Simulation summary

SiOCH model surface of methylated a-SiO2 (2.8 Si-CH3/nm², 1.4 OH/nm²), reaction O-H* + Ru(acac)2(CO)2 → O-Ru(acac)(CO)2* + Hacac (Ru(acac)2(CO)2 = bis(acetylacetonato)dicarbonylruthenium), surface cell area 1.45 nm², p = 10 Pa
functional: transition-state theory on r2SCAN+rVV10
remark: this method missed its lab check on sticking probabilities; one patch of a glass that a learned potential made; the slab may have a lower form
log10 of the attempt frequency for reaction from the adsorbed state in s⁻¹ at 250 °C: 12.5
log10 of the first-order rate constant for reaction of the adsorbed species, in s⁻¹, at 250 °C: 0.5

clean (0001) surface of ruthenium, reaction Ti(NMe2)4 → Ti(NMe2)3* + NMe2* (Ti(NMe2)4 = tetrakis(dimethylamido)titanium) at a full inhibitor layer of acetylacetone (enol) (bound by Hacac → C5H7O2* + ½ H2; 2.5 per nm²), surface cell area 1.57 nm², p = 10 Pa
functional: transition-state theory on r2SCAN+rVV10
remark: not checked against measurements; from a constrained structure, not a true saddle; the inhibitors move aside, over an unknown barrier; with estimated vibrations
log10 of the attempt frequency for reaction from the adsorbed state in s⁻¹ at 250 °C: 8.1
log10 of the first-order rate constant for reaction of the adsorbed species, in s⁻¹, at 250 °C: -15.1

amorphous Si3N4 with 4.3 NH2 and 4.3 NH per 100 Å² of surface, reaction Hthd → thd* + H* (by O-H scission, opening one of the surface's Si-N bonds; Hthd = 2,2,6,6-tetramethyl-3,5-heptanedione (enol)), surface cell area 2.33 nm², p = 10 Pa
functional: transition-state theory on r2SCAN+rVV10
remark: this method missed its lab check on sticking probabilities; its edge-sharing tetrahedra may be unusually reactive; one patch of a glass that a learned potential made; the slab has a lower form; with estimated vibrations
log10 of the attempt frequency for reaction from the adsorbed state in s⁻¹ at 250 °C: 11.7
log10 of the first-order rate constant for reaction of the adsorbed species, in s⁻¹, at 250 °C: 7.0

clean (110) surface of tungsten, reaction AlCl3 → AlCl2* + Cl* at a full inhibitor layer of aniline (bound by aniline → C6H6N* + ½ H2; 2.0 per nm²), less one molecule per cell,, surface cell area 1.48 nm², p = 10 Pa
functional: transition-state theory on r2SCAN+rVV10
remark: not checked against measurements; with estimated vibrations
log10 of the attempt frequency for reaction from the adsorbed state in s⁻¹ at 250 °C: 13.1
log10 of the first-order rate constant for reaction of the adsorbed species, in s⁻¹, at 250 °C: 12.3

amorphous Al2O3 surface bearing 7.2 OH groups per nm², reaction GeCl4 → GeCl3* + Cl*, surface cell area 1.11 nm², p = 10 Pa
functional: transition-state theory on r2SCAN+rVV10
remark: this method missed its lab check on sticking probabilities; a lower path may exist; includes a surface proton's move; one patch of a glass that a learned potential made; the saddle may be that of another motion; the slab has a lower form; with estimated vibrations
log10 of the attempt frequency for reaction from the adsorbed state in s⁻¹ at 250 °C: 12.5
log10 of the first-order rate constant for reaction of the adsorbed species, in s⁻¹, at 250 °C: 4.8

amorphous HfO2 with 6.7 OH per nm², reaction APTES → C9H22NO3Si* + H* (by N-H scission; APTES = (3-aminopropyl)triethoxysilane), 1.19 nm² cell, gas at 10 Pa
functional: transition-state theory on r2SCAN+rVV10
remark: this method missed its lab check on sticking probabilities; a higher saddle may lie on the way; an unconfirmed saddle; one patch of a glass that a learned potential made; with estimated vibrations
log10 of the attempt frequency for reaction from the adsorbed state in s⁻¹ at 250 °C: 10.7
log10 of the first-order rate constant for reaction of the adsorbed species, in s⁻¹, at 250 °C: -1.1